| Crystal | Symmetry | Functional | Formation energy [eV/atom] |
|---|---|---|---|
| HfZrRh₂As₂ | P4̄m2 | PBEsol | -1.00 |